{"formula": "a-InGaZnO4 model prepared by cooling at 270 K/ps", "case": "Ga atom (bonded to 5 O at 1.84 to 2.11 Å), sample 6, generated by quenching, no defect introduced", "xc": "HSE06 on r²SCAN geometries", "remark": "such values missed their lab check; a learned potential made the glass; the sign means little, as η is near 1", "⁷¹Ga C_Q [MHz]": 15.9}